DFT results

Ti2PS2 in R-3m was studied in PBEsol+DMFT, where its computed Eg equals 0.00 eV. Within PBEsol, a (100)-oriented W₈V surface in #139 (9.4 Å slab) is found to have an E_vac − EF of 4.34 eV. Within HSE06, a neutral Mg antisite on the La site (Mg_La) in ZnLa₂Mg in #225 (32 atoms per supercell) is found to have a N(E) within ~0.4 eV of EF of 0.794 states/eV per atom. orthorhombic BiF₃ was studied in HSE06, where its computed maximum gap around the Fermi energy equals 5.981 eV and its computed electronic gap between occupied and empty levels equals 5.981 eV. Within PBEsol+D3(BJ), Ag incorporated on the Hg sublattice (Ag_Hg) in Hg₃MgTe₄ in #215 (sublattice concentration 1/12) is found to have a computed electronic gap between occupied and empty levels of 0.000 eV. Hg₂CdPbSe₄ in #121 was studied in PBEsol (remark: doubtful), where its ε∞ (isotropic average) equals 9.525 and its directionally averaged long-wavelength refractive index equals 3.086. Within r²SCAN+SOC, Cs2GeI4 in I4/mmm is found to have a hole effective mass mh* harmonically averaged over directions of 0.141 m0. Within EV93, Zr incorporated on the Zn sublattice (Zr_Zn) in Al₂ZnO₄ spinel (sublattice concentration 1/8) is found to have a total magnetization of the cell of 1.921 μ_B and a largest on-site spin moment of 1.238 μ_B. Within TM, a neutral vanadium-site vacancy (v_V) (site 2 of 3) in MoWV₆ in #123 (32-atom supercell, referenced to the pure elements) (remark: doubtful: it includes the strain energy of another functional's geometry) is found to have a formation enthalpy of 3.32 eV. The (10-11) surface of Pt2B in P63/mmc (4.9 Å film) was studied in PBEsol, where its surface energy equals 1.38 J m-2. Within rev-vdW-DF2, Y3Rh2PdIn3 in P-62m (remark: doubtful: it includes the strain energy of another functional's geometry) is found to have an E_form of -0.78 eV per atom. Within PBEsol+DMFT, Mn₂GaLiO₆ in #146 is found to have a long-time d-shell moment in the paramagnet (maximum over sites) of 2.951 μ_B and a maximum equal-time d-shell moment of 3.154 μ_B. Pd₄Sr₃Sb₄ in #71 was studied in PBEsol, where its N(E) within ~0.4 eV of EF equals 0.471 states/eV per atom. A neutral Al-site vacancy (V_Al) (next to 12 Al, 1 Fe and 1 La) in Al₁₁FeLa in #2 (26-atom supercell, referenced to the pure elements) was studied in HSE06 (remark: doubtful: it includes the strain energy of another functional's geometry), where its formation enthalpy equals 0.93 eV. Pd₂Ba₄TeS in #74 was studied in HSE06, where its mass density equals 5.130 g/cm^3, its mean nearest-neighbour distance equals 3.312 Å, its lattice parameter a equals 9.419 Å, its length of lattice vector b equals 13.37 Å, its c equals 9.480 Å and its mean S–neighbor distance (6 nearest neighbors) equals 3.294 Å. a (101̄0)-oriented Al₃IrRu₂Sc₃ surface in #189 (11.7 Å slab) was studied in HSE06, where its N(E) within ~0.2 eV of EF equals 0.290 states/eV per atom.